Simulation summary

| Compound | Symmetry | Method | Result |
|---|---|---|---|
| Pt₃Np₂Si₄ | Cmcm, orthorhombic | GGA-PBEsol | ρ 12.54 g/cc; density of states at the Fermi energy 1.78 per eV per atom |
| Ni₉ThSi₄ | I4₁/amd, tetragonal | r²SCAN | ρ 7.88 g/cc; atomisation energy per atom 5.00 eV atom⁻¹; density of states at the Fermi energy 0.89 per eV per atom |
| AgCdP7 | P321 | r²SCAN | ρ 2.90 g/cc; ΔE vs. competing phases 50 meV per atom; atomisation energy per atom 3.13 eV atom⁻¹ |
| (H₃O)Cs₃(SO₄)₂·H₂O | P1, triclinic | r²SCAN | ρ 3.27 g/cc; ΔE vs. competing phases 17 meV per atom; atomisation energy per atom 4.00 eV atom⁻¹ |